Simulation summary

Crystal  Theory  Remark  Result
an O vacancy holding one H in amorphous In-Al-Zn oxide (In:Al:Zn = 3:1:2)  r2SCAN meta-GGA  a learned potential made the glass; not checked against measurements; in r2SCAN it would probably ionise first at some sites  std. dev. of the lowest single-hop energy barrier over sites, H migration among metal sites, charge state +1 0.57 eV; standard deviation among sites of the lowest single-hop barrier for hydrogen hopping from a metal to a hydroxyl, charge state +1 0.38 eV
interstitial oxygen in amorphous indium zinc oxide (In:Zn = 1:2)  HSE06 (relaxed in HSE06)  a learned potential made the glass; not checked against measurements; it may sooner change its charge at most sites; a lower hop is often missed  standard deviation over sites of the lowest single-hop barrier (charge 0, the O-O bond passes to another pair of O) 0.22 eV
Cl_i in a-In-Ga-Zn-O (In:Ga:Zn = 3:1:1)  r2SCAN meta-GGA  a learned potential made the glass; not checked against measurements; a lower hop is often missed; one hop doesn't show how mobile it is  standard deviation across sites of the lowest single-hop activation energy of Cl, charge -1 0.47 eV
interstitial H in amorphous In-Sc oxide (In:Sc = 5:1)  HSE06 (relaxed in HSE06)  a learned potential made the glass; not checked against measurements; only 4 of 12 sites gave a value; in r2SCAN it would probably ionise first at most sites  standard deviation among sites of the lowest single-hop barrier for hydrogen hopping from a metal to a hydroxyl, charge state -1 0.28 eV